At the DFT (r2SCAN) level, Al incorporated on the P sublattice in molybdenum phosphide (MoP) [P$\bar{6}$m2] (remark: not checked against measurements) shows a solution energy (against bulk Al and bulk P) of 1.77 eV. At the DFT (r2SCAN) level, a Pt interstitial defect in alpha-quartz SiO$_{2}$ [P3$_{2}$21] (charge +2, atom: Pt with 4 O at 2.00 to 2.20 Å, part of the defect) shows a Bader charge of Pt (ground state) of 0.91 e. At the HISS level, a pair made of a vacant Al site and Y incorporated on the Al sublattice in wurtzite AlN [P6$_{3}$mc] (total magnetic moment 2 μB for q = -1 and 1 μB for q = -2, metastable configuration at q = -1) (remark: this method missed its lab check) shows a transition level above valence band (-1/-2) of 2.67 eV and a transition level below conduction band (-1/-2) of 3.95 eV. At the PBEsol on HSE06 geometries level, C on O's site in monoclinic ZrO2 [P21/c] (charge +3, spin 1/2, on the O site with 3 Zr at a mean 2.09 Å, about C1 symmetry, nucleus: Zr with 6 O at 2.06 to 2.21 Å and 1 C at 2.33 Å, 2.33 Å from the atom with the most spin) (remark: the isotropic part lacks core polarization) shows an axial ⁹¹Zr hyperfine coupling b (A∥ = a + 2b) of -10.9 MHz.